{"compound": "one gallium atom incorporated on the silicon sublattice of CoSi2 at 3.8 Å below the Co/Si-terminated (110) face", "method": "r2SCAN+rVV10 on rescaled rev-vdW-DF2 geometries", "remark": "the same calculation in rev-vdW-DF2 missed its lab check on pure metals", "formation energy of substitutional Ga at the Si site relative to GaH3(g) − 3/2 H2(g) and Si(s) [eV]": -0.88}
{"compound": "reaction Ti(N(CH3)2)4* → Ti(CH3NCH2)(N(CH3)2)3* + H* on Si/Ti-terminated C54-TiSi2(131) (axes a < b < c)", "method": "rev-vdW-DF2", "remark": "this method missed its lab check", "activation barrier relative to the adsorbed reactant [eV]": 0.91, "transition-state energy referenced to the vapour-phase reactant [eV]": -1.93}
{"compound": "short-circuited NiAl(001)/Ga0.67Sc0.33N(0001)/NiAl(001) capacitor with a wurtzite film and Ni-terminated electrodes", "system": "8 cation planes thick, ordered alloy with zigzag chains of the rarer cation, CsCl-type NiAl strained to fit the film, abrupt single-domain model", "method": "LDA on r2SCAN+rVV10 geometries", "remark": "the same calculation in HSE06 missed its lab check", "electron barrier height for polarization directed away from the interface [eV]": 1.77, "electron Schottky barrier height with polarization pointing toward the interface [eV]": 1.38, "hole Schottky barrier height with polarization pointing away from the interface [eV]": 1.30, "hole barrier Φ_h at the interface with positive bound polarization charge [eV]": 1.70}
{"compound": "gas-phase abstraction pathway from Al(CH3)3 + CF3 to Al(CH2)(CH3)2 + CHF3", "method": "transition-state theory with Eckart tunneling on CCSD(T)//ωB97X-D3(BJ)", "remark": "this method's rates of abstraction were about tenfold off measurements", "common logarithm of the high-pressure limiting rate coefficient in cm³ molecule⁻¹ s⁻¹ at 100 °C": -18.2, "common logarithm of the high-pressure limiting rate coefficient in cm³ molecule⁻¹ s⁻¹ at 200 °C": -17.5, "common logarithm of the high-pressure limiting rate coefficient in cm³ molecule⁻¹ s⁻¹ at 300 °C": -16.9, "common logarithm of the high-pressure limiting rate coefficient in cm³ molecule⁻¹ s⁻¹ at 400 °C": -16.5}
{"compound": "unmodified NiAl (110) surface", "system": "ordered monolayer of the thiol C12H23F3S (R-SH → RS* + ½ H2, R = 12,12,12-trifluorododecyl), 4.33 molecules per nm², 1 per cell", "method": "optB88-vdW on rev-vdW-DF2 geometries", "remark": "this kind of calculation missed its lab check; such changes were mostly too negative; noisy by about 0.05 eV", "work function shift ΔΦ on coating [eV]": -0.16}
{"compound": "sapphire (alumina)", "system": "F replacing O neighboring F replacing O, charge -1, spin 1/2, about C1 symmetry, nucleus: O with 4 Al at 1.80 to 2.06 Å, 2.97 Å from the atom with the most spin", "method": "DD-PBE0 on HSE06 geometries", "remark": "this charge is never the stable one; the sign means little, as η is near 1", "e²qQ/h for ¹⁷O [MHz]": 2.34}
{"compound": "SiH3(NMe2) adsorbed on hydroxylated MgO(111), with 13.1 bridging OH per nm²", "system": "coverage 1.09 per nm², intact", "method": "ωB97M-V//r2SCAN+rVV10", "remark": "not checked against measurements", "E_ads (negative for stable adsorption) [eV]": -0.47}
{"compound": "the gas-phase protolysis Al(CH3)(OH)Cl + H2O → Al(OH)2Cl + CH4", "method": "r2SCAN-D4//ωB97X-D3(BJ)", "heat of reaction ΔH at 298 K [kJ mol⁻¹]": -128.7}
{"compound": "anatase TiO2(101) fluorinated to 5.2 terminal plus 5.2 bridging F per nm²", "system": "etch step *TiF2 + HF(g) → *TiF2-F + H (on 1 O) (HF splitting its H-F bond), 1.16 nm² cell", "method": "r2SCAN+rVV10", "remark": "not checked against measurements", "initial-state adsorption energy E_ad (negative for binding) [eV]": -0.26, "ΔE_rxn from isolated reactants to product [eV]": 0.40}
{"compound": "amorphous SiO2 with 4.1 OH per nm²", "system": "band of the Si-O stretch of OH bonded to Mo and Si (one mode per cell) at the reacting site before the step O-H* + O-MoCl4* → (O)2MoCl3* + HCl (earlier: MoCl5 binds at O-H and loses Cl as HCl), 1.5 nm² cell", "method": "r2SCAN+rVV10", "remark": "such values missed their lab check in r2SCAN+rVV10; one small patch, and a learned potential made the glass; less sure, as it couples to atoms that were held", "harmonic normal-mode frequency [cm-1]": 833}
{"compound": "monoclinic hafnium oxide", "system": "C replacing O neighboring an interstitial Cu atom, charge 0, spin 1/2, on the O site with 4 Hf at a mean 2.20 Å, about C1 symmetry, nucleus: O with 3 Hf at 2.04 to 2.14 Å, 2.65 Å from the atom with the most spin", "method": "DD-PBE0 on HSE06 geometries", "¹⁷O isotropic hyperfine coupling constant [MHz]": -9.48, "anisotropic ¹⁷O hyperfine coupling constant b (A∥ = a + 2b) [MHz]": -5.23, "e²qQ/h for ¹⁷O [MHz]": 0.86, "∫(ρ↑ − ρ↓) dV over the atom's Voronoi cell [electrons]": 0.032}
{"compound": "rutile SnO2", "space_group": "P42/mnm", "system": "As on O's site, charge +3, As relaxed off the site, like an interstitial beside a vacancy, no free-carrier scattering, 1e20 defects/cm³", "method": "PBEsol (partly with r2SCAN force constants) + T-matrix and Boltzmann transport", "remark": "the same calculation in r2SCAN missed its lab check on dopants that give free carriers", "avg. phonon-defect scattering rate (ΔM only, f = 1.5 THz) [ns⁻¹]": 0.27, "avg. phonon-defect scattering rate (ΔM only, f = 2 THz) [ns⁻¹]": 1.1, "avg. phonon-defect scattering rate (ΔM only, f = 3 THz) [ns⁻¹]": 21, "avg. phonon-defect scattering rate (ΔM only, f = 4 THz) [ns⁻¹]": 16, "avg. phonon-defect scattering rate (ΔM only, f = 6 THz) [ns⁻¹]": 14, "avg. phonon-defect scattering rate (ΔM only, f = 8 THz) [ns⁻¹]": 35}
{"compound": "diffusion of the pair of substitutional W and a vacancy on Si sites along the (112)[1-10] symmetric tilt grain boundary in C11b MoSi2", "method": "DFT (r2SCAN)", "remark": "not checked against measurements; the defect's lowest form includes an antisite, and might come apart", "defect segregation energy with respect to bulk MoSi2 (negative = bound) [eV]": -2.58}
{"compound": "CH3CH2OH* → CH3CHOH* + H* on Ir(111) precovered with 7.8 CO/nm²", "system": "1.03 nm² cell", "method": "r2SCAN+rVV10//rev-vdW-DF2", "remark": "the same calculation in rev-vdW-DF2 missed its lab check on clean surfaces' barriers; the layer rearranges into a higher form than its reference, and a lower one may exist", "activation barrier relative to the adsorbed reactant [eV]": 1.03, "reverse reaction barrier with respect to separately adsorbed products [eV]": 1.01, "transition-state energy referenced to the vapour-phase reactant [eV]": 0.22, "transition-state destabilization relative to the clean surface, both energies referenced to the gas (positive = less stable) [eV]": 0.52}
{"compound": "Mo(110) (clean)", "system": "gain peak (mostly the antisymmetric C-H stretch of CH2 bonded to C and Zn) in the infrared difference spectrum (after less before, reacting groups only, field normal to the surface, 20 cm-1 line width) of the step ZnEt2 → ZnEt* + Et*, 1.1 nm² cell", "method": "r2SCAN+rVV10", "remark": "such values missed their lab check in r2SCAN+rVV10; the product may have lower forms", "harmonic normal-mode frequency [cm-1]": 3043}
{"compound": "Rh(111) (clean surface)", "system": "C atom (bonded to 3 H and N) of intact adsorbed HNEtMe, coverage 1.01 per nm²", "method": "r2SCAN on r2SCAN+rVV10 geometries", "Bader charge on C in the ground state [e]": 0.28, "net Bader charge of the core-ionized carbon atom, core-hole charge included [e]": -0.81, "increase in the adsorbate's Bader electron population with the core hole (an overestimate of the charge transfer)": 0.41}
{"compound": "PH3 on zinc-blende ZnS(110) with one H2S per top Zn, two thirds molecular and one third as SH + H", "system": "coverage 0.82 per nm², intact", "method": "RPBE-D3//r2SCAN+rVV10", "remark": "not checked against measurements", "E_ads (negative for stable adsorption) [eV]": -0.26}
{"compound": "amorphous oxide of In and Zn in the atomic ratio 2:1", "system": "In atom (neighbours O at 2.06, 2.12, 2.16, 2.29 and 2.38 Å; H at 1.87 Å; nearest metal In at 3.23 Å; 1.87 Å from the defect) at an O vacancy holding one H (charge +1; as H on metal; the missing O was bonded to 4 In; nearest metals In at 1.9 Å, In at 2.1 Å, In at 2.4 Å, In at 2.6 Å and In at 3.3 Å)", "method": "HSE06 ΔSCF on r2SCAN geometries", "remark": "not checked against measurements; a learned potential made the glass; without the cell's charged background, about 0.2 eV higher per unit of positive charge", "In 3d core-level binding energy shift relative to the In average in the defect-free film [eV]": -0.43}
{"compound": "the aqueous cleavage of the Si-O bond of SiF3-OSi(OH)3 (a cluster model of SiO2) by OH⁻", "system": "1 further explicit water, etchant at 1 mol/L, associative path", "method": "PBE0-D3(BJ)/SMD//B3LYP-D4", "remark": "this method missed its lab check; with so few waters the separated reactants lie too high, so the etchant seems too reactive", "Gibbs free energy of the product complex relative to the separated reactants at 25 °C [kJ mol⁻¹]": -103.5}
{"compound": "Ta(110) with 4.9 Cl per nm² on its terrace", "system": "etch step *TaCl2 + *Cl → TaCl3(g) (the Ta is an adatom, and takes Cl from the terrace), 1.23 nm² cell", "method": "RPBE//r2SCAN+rVV10", "remark": "not checked against measurements; the product is barely a minimum", "ΔE_rxn before desorption of the products [eV]": 0.63, "desorption energy (E_des) of the gas-phase product [eV]": 2.50}
{"compound": "amorphous oxide of Ga and Zn in the atomic ratio 1:5", "system": "O atom (bonded to 4 Zn; 3.19 Å from the defect) at interstitial H (charge +1; as a hydroxyl; nearest metals Zn at 2.4 Å, Zn at 2.5 Å, Zn at 2.6 Å, Zn at 2.8 Å and Zn at 2.8 Å)", "method": "LAK on r2SCAN geometries", "remark": "such values missed their lab check; a learned potential made the glass", "¹⁷O quadrupole coupling C_Q (eQV_zz/h) [MHz]": 1.77}
{"compound": "the gas-phase oxidative addition Ir(CH2CHCH2)(CO)3 + N2H4 → Ir(CH2CHCH2)(NH2)2(CO)3", "method": "r2SCAN-D4//ωB97X-D3(BJ)", "remark": "the same calculation in ωB97M-V missed its lab check on activation energies", "enthalpic barrier at 298 K from infinitely separated reactants along the singlet reaction path [kJ mol⁻¹]": 221.1}
{"compound": "lone Ag adatom at a square-microfaceted A step on Zn(0001)", "method": "transition-state theory on r2SCAN+rVV10", "remark": "this method missed its lab check on barriers; only a scale, as the barrier is under 3 kT", "per-path rate constant for interlayer hopping down the step at 25 °C [s⁻¹]": 3.5e+11, "per-path rate constant for interlayer hopping down the step at 100 °C [s⁻¹]": 4.7e+11, "per-path rate constant for interlayer hopping down the step at 250 °C [s⁻¹]": 6.4e+11, "per-path rate constant for interlayer hopping down the step at 400 °C [s⁻¹]": 7.7e+11}
{"compound": "SiFI* → SiF* + I* on Si/Ti-terminated Ti5Si3(0001)", "method": "harmonic transition-state theory on r2SCAN+rVV10//rev-vdW-DF2", "remark": "the same calculation in rev-vdW-DF2 missed its lab check on barriers; run without spin, with rev-vdW-DF2's change with spin added; the program warned about an electronic state; the barrier may be far too high, as the top wasn't joined to the reactant; no saddle, as the path falls straight to the products", "log10 of the rate constant of the forward reaction in s⁻¹ at 200 °C": 4.5, "log10 of the rate constant of the forward reaction in s⁻¹ at 300 °C": 5.9, "log10 of the rate constant of the forward reaction in s⁻¹ at 400 °C": 6.9, "common logarithm of the rate constant of the back reaction in s⁻¹ per site, at 300 °C and unit coverages": -2.8}
{"compound": "rhombohedral bismuth selenide", "space_group": "R-3m, no. 166", "system": "interstitial Zn atom", "method": "DD-RSH-CAM + a hydrogenic model with r2SCAN's band mass", "remark": "a lower state may be missing; spin-orbit coupling matters here, and is left out; this method missed its lab check", "(2+/+) defect level above the top of the valence band [eV]": 0.75, "(2+/+) defect level below the bottom of the conduction band [eV]": 0.00, "(+/0) defect level above the top of the valence band [eV]": 0.75, "donor ionization energy (+/0) [eV]": 0.00}
{"compound": "amorphous Al3O3N", "system": "reaction Al-N + H2 → Al-H + H-N of one molecule with one Al-N bond, at one 1.85 Å bond picked as typical, with the attacked Al bonded to 2 O and 2 N, and the leaving N to 4 Al at angles of 85°, 107° and 125° to the bond", "method": "PBE0-D3(BJ) on r2SCAN+rVV10 geometries", "remark": "not checked against measurements; a learned potential made the glass; the search is unsure in glasses with a metal", "E(pre-reaction complex) − E(empty glass) − E(free molecule) [eV]": 1.37}
{"compound": "cleavage of Si-O in Si(CH2NH2)(OH)2-OSiH3 by F⁻ in water, Si(CH2NH2)(OH)2-OSiH3 being a cluster model of either a low-k film or a silane monolayer", "system": "3 further explicit waters, etchant at 1 mol/L, associative path", "method": "PBE0-D3(BJ)/SMD//B3LYP-D4", "remark": "this method missed its lab check", "G(reactant complex) − G(separated reactants) at 25 °C [kJ mol⁻¹]": 6.2, "G(TS1) − G(separated reactants) for Si–F formation at 25 °C [kJ mol⁻¹]": 36.8, "relative Gibbs energy of the intermediate adduct (25 °C, separated reactants taken as zero) [kJ mol⁻¹]": 29.3, "ΔG‡(TS2) with respect to the separated reactants for Si–O bond scission at 25 °C [kJ mol⁻¹]": 56.6, "Gibbs free energy of the product complex relative to the separated reactants at 25 °C [kJ mol⁻¹]": 17.6}
{"compound": "reaction SiH3N(CH3)2* → N(CH3)2* + SiH3* on Si-terminated NbSi2(10-12) precovered with 3.9 N(CH3)2 per nm²", "system": "1.53 nm² cell", "method": "r2SCAN+rVV10//rev-vdW-DF2", "remark": "the same calculation in rev-vdW-DF2 missed its lab check on clean surfaces' barriers; the layer rearranges into a higher form than its reference, and a lower one may exist; the barrier may be far too high, as the top wasn't joined to the reactant; a lower path, on which other bonds change too, may exist; no saddle, as the path falls straight to the products", "apparent barrier along the proposed path, referenced to the gas-phase reactant [eV]": 0.50}
{"compound": "reaction Ru(cymene)(tmm)* → Ru(cyclo[C(C(CH3)2)CHCHC(CH3)CHCH])(tmm)* + H* on Ru(0001) precovered with 7.5 NH per nm²", "system": "1.59 nm² cell, cymene: p-cymene, tmm: trimethylenemethane", "method": "RPBE//rev-vdW-DF2", "remark": "the layer has a lower arrangement that the search missed; any barrier to entering the layer is left out", "transition-state energy referenced to the vapour-phase reactant [eV]": 3.29}
{"compound": "interstitial H in amorphous In-Sn oxide (In:Sn = 5:1)", "system": "charge -1, with H bonded to In at 1.79 Å, In at 2.33 Å, In at 2.36 Å, and 2.46 Å from the nearest O", "method": "DFT (r2SCAN)", "remark": "a learned potential made the glass; this method's wavenumbers just missed their lab check", "highest harmonic vibrational frequency of H [cm-1]": 1582, "Bader atomic charge of H [e]": -0.44}
{"compound": "fluorinated bixbyite Y2O3(111), with 9.3 F per nm²", "system": "etch step *YF3 + *O + HF(g) + HF(g) → *YF3-F + *O-H + HF(g) (HF splitting its H-F bond over YF3 and O, with a second HF as the proton's relay), 1.94 nm² cell", "method": "rev-vdW-DF2//r2SCAN+rVV10", "remark": "not checked against measurements; a better way to the gas may need less; the surface has many forms, and lower ones may exist", "overall activation energy (maximum energy rise from any state to any later state, desorption included) [eV]": 1.51}
{"compound": "Al3Hf", "space_group": "I4/mmm, no. 139", "system": "suspended 1.15 nm diameter [100]-oriented nanowire, D022 structure, 24 atoms per repeat, as Al18Hf6", "method": "PBEsol + non-self-consistent spin-orbit coupling on rescaled r2SCAN geometries", "remark": "partly reconstructed from the ideal cut", "density of states at the Fermi level [states/(eV atom)]": 0.604}